Computed values

Rh2BaGe2 in No. 139 / BEEF-vdW / mean density of states in a window of roughly ±0.2 eV centred on E_F 0.293 states/eV per atom
BaLaAg2Sn2 in P-3m1 / GGA-PBEsol / lowest optical-branch frequency at the BZ center (negative for an imaginary mode) 34.98 cm-1 / basal-plane resistivity due to electron-phonon scattering at room temperature 36.55 μΩ cm / c-axis ρ_e-ph at room temperature 94.32 μΩ cm / total EPC strength λ 0.291 / electronic mean free path at room temperature 9.364 nm
Ca3PbO5 in P-43m / GGA-PBEsol / conduction-band effective mass 0.33 m0
TaBiSe4 in No. 88 / r2SCAN+D3(BJ)-ATM / conduction-band effective mass 0.48 m0